Calculated properties

h-BN (space group P63/mmc), Mg on B's site, at the measured lattice, charge +1, spin 1, about C3v symmetry, nucleus: B with 3 N at 1.44 to 1.45 Å, 2.78 Å from the atom with the most spin, mean of 3 alike by r²SCAN on HSE06 geometries -> CQ(¹¹B) 3.75 MHz, net spin within the atom's Voronoi cell 0.000 electrons